DFT results

At the r2SCAN level, Ti3NbC2N2 in No. 166 (at 6 GPa) shows a change in cell volume of -1.986 %. At the PET-OMat-S (machine-learned potential) level, InGaB2P4 in No. 5 (Amm2 order) shows a V/N of 17.0 Å³/atom. At the PBEsol level, TaAu3 in I4/mmm shows a density of states within about 0.2 eV of the Fermi energy of 0.367 states/eV per atom, an average v_F of 5.493 10⁵ m/s, a Hill shear modulus of 57.02 GPa, a VRH Young's modulus of 156.8 GPa, an elastic stiffness constant C11 of 273.7 GPa and an elastic stiffness constant C12 of 152.4 GPa. According to LDA, CrSn12 in Im-3 has a density of states within about 0.4 eV of the Fermi energy of 0.546 states/eV per atom, a spin polarization near the Fermi level of 2.18 % and a largest atomic spin magnetic moment of 3.569 μB. According to PET-OMAD-S (machine-learned potential), Ti5W4 in No. 139 has an E_f of 0.00 eV/atom. At the HSE06 level, KGaBr6 in No. 1 (-3% uniaxial strain along [001], other dimensions held) shows a theoretical E_gap of 3.32 eV. At the rev-vdW-DF2 level, MnN2Se2 in C2/m (spins 120° spiral) shows an average nearest-neighbor distance of 1.918 Å. According to SOGGA, Zr4NiGaN2 in No. 187 (+0.75% biaxial strain in the (0001) plane) has a theoretical E_gap of 0.00 eV. At the rMGGAC level, 4H-silicon carbide shows an electron effective mass m* of 0.35 m_0. In experiments on it, the electron mass is 0.36 m_e (4H, conductivity). At the TASK level, Mg2Al2MnS6 in C2/m shows a largest atomic spin magnetic moment of 4.522 μB. At the LDA level, AuAl in No. 11 shows a density of states within about 0.2 eV of the Fermi energy of 0.235 states/eV per atom. At the r2SCAN level, CuInSnTe4 in No. 82 shows a V/N of 33.2 Å³/atom.